Compound; Symmetry; Functional; Calculated energy gap [eV]
La5Bi3; P6_3/mcm, no. 193; HSE06 hybrid DFT; 0.00